Simulation summary

compound & symmetry & system & theory & surface energy [J m-2] \\
\hline
La5Si4 & P41212 & (001) surface & r²SCAN & 0.91 \\
Ca-Ac-Al compound CaAcAl & No. 194 & (11$\bar{2}$3) slab & r²SCAN & 0.89 \\
Cu$_{2}$SiSeS$_{2}$(101) surface & No. 36 & - & r²SCAN & 0.46 \\
barium magnesium cadmium telluride BaMg$_{7}$Cd$_{24}$Te$_{32}$ & No. 42 & (010) slab & r²SCAN & 0.28 \\
Tc-Fe-Co compound Tc$_{3}$Fe$_{9}$Co & No. 1 & (02$\bar{3}$) slab & r²SCAN & 2.63 \\
Sb(N$_{3}$)$_{3}$(102) surface & No. 2 & - & r2SCAN+rVV10 & 0.23 \\
Mg$_{2}$Fe$_{2}$Ti$_{2}$VO$_{4}$(PO$_{4}$)$_{5}$(101) surface & No. 1 & - & r2SCAN+U & 0.73 \\
hafnium titanium arsenide HfTiAs & No. 139 & (001) slab & r²SCAN & 2.08 \\